Calculated properties

HSE06 gives O6 Sc2 Sr1 Ti1 in R32, No. 155 a calculated bandgap energy of 3.57 eV.